crystal, symmetry, method, result
CaTi2Rh2, I4/mmm, DFT-r2SCAN, 3d-projected electron count per Ti site in the occupied bands 2.8; centroid of the occupied Ti 3d PDOS (EF = 0) -2.16 eV; 4d-projected electron count per Rh site in the occupied bands 8.4; centroid of the occupied Rh 4d PDOS (EF = 0) -3.14 eV
TiNiRhAl, F-43m, DFT-r2SCAN, bulk modulus B 195 GPa